When TiNaRb₂OF₅ (I4mm) is calculated with SevenNet-l3i5+D3(BJ) (machine-learned potential), the ΔEf is -3.1 eV atom⁻¹.

When Rb₂N₂F (C2/m) is calculated with DFT (LDA), the mean atomic volume is 20 A^3/atom.